Task: estimate the r²SCAN result for an O atom (bonded to 1 In, 1 Ga and 1 Zn; 2.51 Å from the defect) at interstitial H (charge +1; as a hydroxyl; nearest metals Zn at 2.4 Å, Ga at 2.6 Å, Ga at 2.6 Å, In at 3.1 Å and Zn at 3.2 Å) in amorphous InGaZnO4 with a low mass density of 5.53 g cm⁻³ (remark: not checked against measurements; a learned potential made the glass; without the cell's charged background, about 0.2 eV higher per unit of positive charge; with the core hole its sign may differ).
Answer: initial-state ΔBE(O 1s) vs. the O mean in the defect-free film -0.17 eV and initial-state O 1s core-level binding energy shift relative to the same atom in the defect-free structure 0.08 eV